Calculated properties

Formula & Symmetry & Case & Theory & Result \\
\hline
NaZr2AsTe2 & R-3m & - & HISS & volume 24.9 Å³/atom \\
Rb$_3$RhH$_6$ (rubidium rhodium hydride) & Fm$\bar{3}$m & -2.4% [110] uniaxial strain & GGA-PBEsol & static dielectric constant 8.1 \\